DFT results

[HSE06 with spin–orbit coupling] CuSSe2SrY (space group Cmcm, orthorhombic), mobile electrons: Seebeck coefficient at 300 K and a carrier concentration of 1e+18 cm⁻³ = -416 μV K⁻¹, Seebeck coefficient at 300 K and a carrier concentration of 1e+19 cm⁻³ = -224 μV K⁻¹, Seebeck coefficient at 300 K and a carrier concentration of 1e+20 cm⁻³ = -75 μV K⁻¹
[r2SCAN+U] CoO6PdPt2 (space group Cmmm, orthorhombic), 600 K: κph ∥ a = 9.8 W/(m·K), lattice thermal conductivity along the b axis = 8.5 W/(m·K), lattice thermal conductivity along the c axis = 16 W/(m·K)
[r2SCAN+rVV10 and HSE06] MgMnSe2 (space group P-4m2, tetragonal): effective e33 along the optimum direction = 0.21 C/m², largest longitudinal piezoelectric modulus d = 4.8 pC/N, maximum shear piezoelectric charge constant = 8.8 pC/N, abs(dh) = 0.0 pC/N, largest longitudinal open-circuit electric field per unit uniaxial stress = 73.2 mV m/N, maximum piezoelectric coupling k² for the thickness mode = 0.9 %
[r²SCAN] CuNa2P (space group Cmcm, orthorhombic): average frequency weighted by the Na partial VDOS = 153 cm^-1, average frequency weighted by the Cu partial VDOS = 143 cm^-1, average frequency weighted by the P partial VDOS = 243 cm^-1
[r²SCAN] Eu3F10Rb (space group Fm-3m, cubic): average frequency weighted by the Rb partial VDOS = 77 cm^-1, average frequency weighted by the Eu partial VDOS = 148 cm^-1, average frequency weighted by the F partial VDOS = 260 cm^-1
[r2SCAN with spin–orbit coupling] AlBiO3 (space group R3m, rhombohedral), mobile electrons: maximum PF/τ at 300 K = 7.6 ×10¹⁰ W/(m K² s), maximum PF/τ at 600 K = 21 ×10¹⁰ W/(m K² s), maximum PF/τ at 900 K = 37 ×10¹⁰ W/(m K² s)
[r2SCAN+rVV10] NaRb3S6Th2 (space group C2/m, monoclinic), 600 K: κph ∥ a = 0.89 W/(m·K), lattice thermal conductivity along the b axis = 0.79 W/(m·K), lattice thermal conductivity along the c axis = 0.85 W/(m·K)
[r2SCAN+U] Ca2O6WY (space group P2_1/c, monoclinic) (remark: without LO-TO splitting): ω_max(Γ) = 785 cm^-1
[r²SCAN] B2Fe5Si (space group I4/mcm, tetragonal), 300 K (remark: metallic, and in good metals electrons carry most of the heat; the lattice part leaves out scattering by electrons, so may be too high): carrier thermal conductivity LσT at 300 K calculated with PBEsol = 11 W/(m·K), κph ∥ a = 16 W/(m·K), lattice thermal conductivity along the b axis = 16 W/(m·K), lattice thermal conductivity along the c axis = 16 W/(m·K)
[r²SCAN] BPrS3 (space group Pna2_1, orthorhombic), 300 K: phonon thermal conductivity in the a direction inside one 100 nm grain = 0.88 W/(m·K), grain-interior phonon thermal conductivity parallel to b at 100 nm grain size = 0.98 W/(m·K), grain-interior phonon thermal conductivity parallel to c at 100 nm grain size = 1.5 W/(m·K)
[r2SCAN+U] SrFe2(SO3)4 (space group P2/m): u_rms(Sr) along a at 298 K = 0.099 angstrom, √⟨u_b²⟩ of Sr at 298 K = 0.105 angstrom, root mean square atomic displacement (Sr, ∥ c, 298 K) = 0.098 angstrom, u_rms(Fe) along a at 298 K = 0.092 angstrom, √⟨u_b²⟩ of Fe at 298 K = 0.074 angstrom, root mean square atomic displacement (Fe, ∥ c, 298 K) = 0.098 angstrom
[r²SCAN] Ca3LiO6Ru (space group R-3c, rhombohedral): Li root mean square displacement (1D RMSD) at 298 K = 0.141 angstrom, Ca root mean square displacement (1D RMSD) at 298 K = 0.078 angstrom, Ru root mean square displacement (1D RMSD) at 298 K = 0.058 angstrom, O root mean square displacement (1D RMSD) at 298 K = 0.090 angstrom